DFT results

At the rev-vdW-DF2 level, N,N'-dimethylacetamidinate adsorbates on the Co/Si-terminated CoSi(100) surface (1.17 nm² cell, Me-amd: N,N'-dimethylacetamidinate) (remark: a forced packing, past saturation) shows a Φ at 4.3 adsorbates per nm² of 2.31 eV and an average Bader charge per adsorbate at a coverage of 4.3 nm⁻² of -0.74 e. At the r²SCAN level, a pair made of C replacing N and a N-site vacancy (C_N–V_N) in boron nitride (BN) (space group F-43m) (lowest-energy structure taken separately for each charge) (remark: not checked against measurements) shows a P_min (q = 0), lowest principal value of the elastic dipole tensor P_ij (P > 0 for expansion) of 0.4 eV, a middle principal value of the elastic dipole tensor P_ij at q = 0 (positive = expands the crystal) of 1.5 eV and a maximum eigenvalue of the elastic dipole tensor P_ij for q = 0 (positive = expansive) of 4.7 eV. At the DD-PBE0 level, the N_O defect in a-In-Ga-Zn-O with a cation ratio of In:Ga:Zn = 1:3:2 (site: O, original coordination: 2 Ga (1.82, 1.88 Å) + 1 Zn (1.94 Å), Fermi level: CBM, reference states: ½N2 and ½O2) (remark: a learned potential made the glass; not checked against measurements, and a related check on crystals missed; one site in one model) shows a formation energy in charge state +1 of 6.52 eV and a formation energy in charge state -1 of 3.20 eV. At the HSE06 level, La5Ni2Al3 (space group Cmcm) (r2SCAN structure, axes b < c < a) shows a ρλ along the a axis at constant λ of 29.5 ×10⁻¹⁶ Ω m², a (ρ₀λ)_b, constant mean free path of 35.4 ×10⁻¹⁶ Ω m², a (ρ₀λ)_c, constant mean free path of 24.1 ×10⁻¹⁶ Ω m² and a ρλ product (constant mean free path, from the direction-averaged conductivity) of 29.0 ×10⁻¹⁶ Ω m². According to r2SCAN+rVV10//rev-vdW-DF2, the reaction SiH2Cl2* → SiHCl2* + H* on Mo(110) (remark: the same calculation in rev-vdW-DF2 missed its lab check; it probably has a faster way to split; further bonds break past the saddle) has a forward barrier E_a,fwd, referenced to the adsorbed reactant of 0.02 eV and an E_TS relative to the gas-phase reactant of -2.85 eV. At the r²SCAN level, polar orthorhombic (Pca21) ZrO2 with Ta on 12.5% of the cation sites and N on 6.25% of the anion sites (stress-free, one quasi-random Zr28Ta4O60N4 cell, single domain, axis 1 the long one and 3 along the polarization as counted from fluorite) (remark: not checked against measurements) shows a 33 component of the piezoelectric stress tensor e of -1.37 C/m2, a 31 component of the piezoelectric stress tensor e of -2.42 C/m2, a 32 component of the piezoelectric stress tensor e of -2.01 C/m2, a 15 component of the piezoelectric stress tensor e of -0.42 C/m2 and a 24 component of the piezoelectric stress tensor e of 0.82 C/m2. At the r2SCAN+rVV10//rev-vdW-DF2 level, tmeda adsorbed on Co(0001) (tmeda: tetramethylethylenediamine) (remark: the same calculation in rev-vdW-DF2 missed its lab check on binding energies) shows a ΔG_ads (harmonic approximation, 200 °C, 10 Pa) of -0.29 eV, a ΔG_ads (harmonic approximation, 300 °C, 10 Pa) of 0.01 eV and a ΔG_ads (harmonic approximation, 400 °C, 10 Pa) of 0.31 eV. According to ωB97X-D3(BJ), the protonolysis channel of the gas-phase WCl6 + (CH3)2NNH2 reaction leading to W(CH3N(CH3)NH)Cl5 + HCl has a r_W–N (new bond in product 1) of 1.89 angstrom, a Mayer bond order between the newly bonded W and N atoms in the first product of 1.74, a Hirshfeld stockholder charge on the first product's tungsten atom of 0.56 e, a newly formed H–Cl bond distance in product 2 of 1.28 angstrom and a H–Cl Mayer bond order in the second product (new bond) of 0.99. At the r2SCAN ΔSCF on r2SCAN+rVV10 geometries level, a B atom (in B2H6; bonded to 3 H, and to N of the surface) of reacted B2H6 (rearranged) on Si3N4 (amorphous, 4.3 NH2 + 4.3 NH per nm²) (areal coverage of 0.86 per square nanometer) (remark: not checked against measurements; one small patch, and a learned potential made the glass; the surface is metastable, as it has a lower form; other products may be lower) shows a ΔBE(B 1s) vs. B bonded to 4 H and B in B2H6(g) of -3.45 eV, an initial-state B 1s binding energy shift with respect to B bound to 4 H and another B in gaseous B2H6 of -1.67 eV and a B 1s final-state shift vs. B with 4 H and one B as nearest neighbors in B2H6 vapor of -1.78 eV. According to PBE0-D3(BJ), the gas-phase reaction Ge(NCO)4 → Ge(NCO)3 + NCO (remark: not checked against measurements) has a bond dissociation enthalpy (BDE) at 298 K of 390.0 kJ mol⁻¹ and an entropy of reaction at 298 K and 1 bar of 182 J/(mol K). At the r²SCAN level, Al on Si's site next to a vacancy of O in α-quartz SiO2 (space group P3221) (charge -1) shows a Si Bader charge (one atom, 3.3 Å from the defect center) of 3.22 e, an O Bader charge (one atom, 3.4 Å from the defect center) of -1.62 e, a Si Bader charge (mean of 2 atoms, 3.5 Å from defect centre) of 3.22 e, an O Bader charge (one atom, 3.7 Å from the defect center) of -1.62 e, an O Bader charge (mean of 2 atoms, 3.8 Å from defect centre) of -1.62 e and a Si Bader charge (one atom, 3.8 Å from the defect center) of 3.23 e. At the r2SCAN+rVV10//rev-vdW-DF2 level, BH2OH(ads) → BHOH(ads) + H(ads) on the Ru(0001) surface (remark: not checked against measurements; a bond is so stretched that an adsorbate may be little more than its pieces) shows a ΔE_rxn (species adsorbed separately) of -0.19 eV. According to HSE06, a pair made of Si replacing Al and an O-site vacancy (Si_Al–V_O) in corundum (aluminum oxide) (charge 0, spin 1/2, about C1 symmetry, nucleus: Al with 5 O at 1.87 to 2.05 Å, 3.11 Å from the atom with the most spin) (remark: this charge is never the stable one) has a quadrupole coupling constant C_Q(²⁷Al) of 5.01 MHz, an asymmetry parameter η of 0.55, a Voronoi atomic spin population ρ of 0.218 electrons, a s-orbital spin population in the atom's PAW sphere of 0.052 electrons, a l = 1 component of the spin population in the atom's PAW sphere of 0.043 electrons and a d-orbital spin population in the atom's PAW sphere of 0.010 electrons. According to DD-RSH-CAM, Ba replacing Ga (Ba_Ga) in gallium arsenide (GaAs) (remark: not converged with the cell's size; spin-orbit coupling matters here, and is left out; this method missed its lab check) has a (1+/0) donor level above the valence band of 0.37 eV and a (1+/0) donor level below the conduction band of 1.21 eV. At the r²SCAN level, H_O in a-InGaZnO4 (cooling rate 3 K/ps) (charge: +1, H–Zn bond: 1.64 Å, H–In bond: 2.06 Å, nearest O to H: 2.71 Å) (remark: a learned potential made the glass; this method's wavenumbers just missed their lab check) shows a frequency of the highest harmonic H mode of 1432 cm⁻¹ and a Bader charge on H of -0.44 e. At the HSE06 + one-dimensional multiphonon theory level, a pair made of a substitutional C dopant and a substitutional Zn dopant (C_Si–Zn_Si) in silicon (Si) (total magnetic moment 2 μB for q = 0 and 1 μB for q = -1) (remark: the spin is unsure; from an extrapolated curve; other routes probably dominate; such values missed their lab check badly, and real capture can be far faster) shows an electron-capture cross section of the 0 charge state at 300 K, direct multiphonon process of 7.4e-22 cm², an electron-capture cross section of the 0 charge state at 150 K, direct multiphonon process of 2.8e-24 cm², an electron-capture cross section of the 0 charge state at 450 K, direct multiphonon process of 2.4e-20 cm², a direct multiphonon rate coefficient for electron capture at T = 300 K into the defect with initial charge q = 0 of 1.5e-14 cm³/s and an activation energy of the electron capture cross-section near 300 K, charge state 0 of 0.23 eV. At the r2SCAN+rVV10 level, t-phase HfO2 (P42/nmc) with 9.38% Zn (cation-site basis) and 4.69% compensating O vacancies (O-site basis) (fully relaxed, single Hf29Zn3O61 SQS) (remark: this method missed its lab check; the tetragonal cell is distorted, and is tetragonal only on average) shows a mean static dielectric constant at fixed strain of 23.8, a smallest principal component of the clamped static dielectric tensor of 21.2, an intermediate principal component of the static permittivity tensor (clamped) of 24.1 and a largest eigenvalue of the static dielectric tensor at fixed strain of 26.1. According to RPBE ΔSCF on r2SCAN+rVV10 geometries, a surface Cu atom (bonded to 9 Cu, and to Si of the adsorbate; level with the adsorbate-free surface's top heavy atom; Cu-Cu 2.48 to 2.55 Å, Cu-adsorbate Si 2.26 Å) beside reacted Si(nPr)Cl3 (split into C3H7Cl2Si (on Cu) and Cl (on Cu)) on clean Cu(111) (areal coverage of 1.14 per square nanometer) (remark: its lab check passed, but had no case like this; other products may be lower) has a Cu 2p3/2 core-level binding energy relative to E_F (calibrated against one experimental peak) of 933.23 eV and a ΔBE(Cu 2p3/2) vs. the substrate peak of 0.42 eV. According to r2SCAN+rVV10, rocksalt-structured Ga0.75Sc0.25N with substitutional In at a cation fraction of 2.08% (fully relaxed, single Ga35Sc12InN48 SQS) has a mean net Bader charge of Ga of 1.72 e, a mean net Bader charge of Sc of 1.92 e, a mean net Bader charge of In of 1.69 e and a mean net Bader charge of N of -1.77 e. At the r²SCAN level, vacancy-mediated Au diffusion in titanium trialuminide (TiAl3) (space group I4/mmm) (substituting for Al, as a complex with a vacant Al site) (remark: this method missed its lab check) shows an activation energy of diffusion at a fixed vacancy concentration of 1.05 eV. According to r2SCAN+rVV10, NH on the bare iridium (111) surface (not dissociated, surface concentration 0.98E14 cm-2) has an E_def,surf of 0.26 eV, an E(adsorbate in adsorbed geometry) − E(relaxed free adsorbate) of 0.02 eV, an interaction term of the adsorption energy, with adsorbate and surface in their deformed geometries of -4.87 eV, an E_c^nl contribution to E_ads of -0.16 eV, a ΔZPE_ads of 0.20 eV and a highest adsorbate harmonic frequency of 3490 cm⁻¹. At the r2SCAN+rVV10 level, P21/c HfO2 with 3.12% of the cations replaced by Al and 3.12% by Ta (fully relaxed, single Hf30AlTaO64 SQS) shows a mean net Bader charge of Al of 2.60 e, a mean net Bader charge of Hf of 2.72 e, a mean net Bader charge of Ta of 3.03 e and a mean net Bader charge of O of -1.36 e. According to HISS, an O-O dimer formed by self-trapped holes (peroxide, defect charge +2) in an amorphous oxide with cation ratio In:Ga:Zn = 10:1:1 (on atoms within a few Å of an O site at the VBM, initially bonded to Zn (1.87 Å), In (2.05 Å) and In (2.32 Å)) (remark: a learned potential made the glass; not checked against measurements, and a related check on crystals missed; one site in one model) has a (2+/0) transition level below the conduction band of 1.56 eV and a (2+/0) transition level above the valence band of 1.42 eV. According to HISS, interstitial O in non-crystalline In2O3 (at a site where it rests at charge 0 as a peroxide ion, with O bonded to In at 2.20 Å, In at 2.49 Å, In at 2.58 Å, In at 2.65 Å, and O bonded to In at 2.21 Å, In at 2.27 Å, In at 2.31 Å) (remark: a learned potential made the glass; not checked against measurements, and a related check on crystals missed; a single hole may be bound too weakly; one site in one model) has an effective correlation energy U_eff of -1.02 eV.